## (101) facet of SiO$_2$ in the α-cristobalite phase capped with 4.9 OCH$_3$ per nm², C atom (in CH3AlCl; bonded to 3 H and Al) of reacted AlMe2Cl (split into CH3AlCl (on O) and C2H6 (with CH3 from the slab, with no bond to the surface)), adsorbate coverage of 0.61 per nm²
r2SCAN ΔSCF on r2SCAN+rVV10 geometries results
remark: not checked against measurements; other products may be lower
ΔE$_B$(C 1s) relative to gaseous Me2AlCl (reference C bound to 3 H and Al): -1.92 eV
initial-state C 1s core-level binding-energy shift (reference: C bonded to 3 H and Al in gaseous AlMe2Cl): -1.22 eV
C 1s core-level shift, final-state (screening) term, referenced to C bound to 3 H and Al in gaseous Al(CH3)2Cl: -0.70 eV

## a-HfO$_2$ (6.7 OH/nm²), C atom (bonded to 3 H and Al) of intact adsorbed AlMeCl2, adsorbate coverage of 0.84 per nm²
r2SCAN ΔSCF on r2SCAN+rVV10 geometries results
remark: not checked against measurements; one small patch, and a learned potential made the glass; partly dissociated, with a bond stretched by over 18%
core-level C 1s binding-energy shift (relative to C bonded to 3 H and Al in gaseous AlMeCl2): -2.86 eV
initial-state part of the C 1s shift (relative to C bonded to 3 H and Al in gaseous AlMeCl2): -1.94 eV
final-state (screening) part of the C 1s shift (relative to C bonded to 3 H and Al in gaseous AlMeCl2): -0.92 eV